Simulation summary

* O_i in a-In-Ga-Zn-O (In:Ga:Zn = 2:1:2), at a site where it rests at charge 0 as a peroxide ion, with O bonded to Ga at 2.12 Å, In at 2.23 Å, and O bonded to Ga at 1.94 Å, Zn at 1.97 Å, Fermi level at the conduction band minimum, against ½O2: HISS (remark: a learned potential made the glass; not checked against measurements, and a related check on crystals missed; a single hole may be bound too weakly; one site in one model; includes a lasting rearrangement of the glass) E_f (q = -1) 0.20 eV
* Ga2O3 (amorphous), Ga atom (bonded to 5 O; to 4 O without the defect; 2.49 Å from the defect) at interstitial H (charge -1; as H on metal; nearest metals Ga at 1.5 Å, Ga at 2.5 Å, Ga at 2.8 Å, Ga at 3.2 Å and Ga at 3.4 Å): r2SCAN meta-GGA (remark: not checked against measurements; a learned potential made the glass; usually not the lowest form at this charge; without the cell's charged background, about 0.2 eV higher per unit of positive charge; with the core hole its sign may differ) Ga 1s binding energy shift without final-state effects, relative to the Ga average in the defect-free film -0.09 eV, initial-state chemical shift of the Ga 1s XPS binding energy from the same atom's defect-free value -0.30 eV
* reaction Al(C2H5)3* → Al(C2H5)2* + C2H5* on Al/Sc-terminated Al3Sc(111) precovered with 3.4 N(CH3)2 per nm², 1.16 nm² cell: harmonic transition-state theory on optB88-vdW//rev-vdW-DF2 (remark: the same calculation in rev-vdW-DF2 missed its lab check on clean surfaces' barriers; the layer rearranges into a higher form than its reference, and a lower one may exist; any barrier to entering the layer is left out; may be too fast, as any rise to the separated fragments isn't counted) base-10 logarithm of the reaction probability per incident gas molecule at 300 °C, if not blocked by the layer -9.4
* α-quartz GeO2 [P3121], Hf_{Ge}–F_{O} center, charge 0, spin 1/2, about C1 symmetry, nucleus: O with 2 Ge at 1.74 to 1.77 Å, 1.77 Å from the atom with the most spin, the higher in isotropic coupling's size of 2 such: DD-PBE0 on HSE06 geometries (remark: this charge is never the stable one) Fermi contact hyperfine coupling a_iso of ¹⁷O -69.2 MHz, anisotropic ¹⁷O hyperfine coupling constant b (A∥ = a + 2b) -23.2 MHz, CQ(¹⁷O) -6.75 MHz, site spin magnetisation (Voronoi-cell integration) 0.134 electrons